First-principles data

At the r²SCAN, from the Fermi surface level, orthorhombic HfNiBe [Pnma] shows an average plasma frequency ω_p of 3.25 eV.
According to r²SCAN, from the Fermi surface, LaNi2Ga2 [I4/mmm] has an average plasma frequency ω_p of 4.86 eV.
At the r²SCAN, from the Fermi surface level, orthorhombic Hf3Os2IrGe3 [Ima2] shows an average plasma frequency ω_p of 2.50 eV.
At the r²SCAN, from the Fermi surface level, rhombohedral Co2FeO4 [R-3m] shows an average plasma frequency ω_p of 0.84 eV.
At the r²SCAN, from the Fermi surface level, trigonal La4Cu2S3 [P-3m1] shows an average plasma frequency ω_p of 3.35 eV.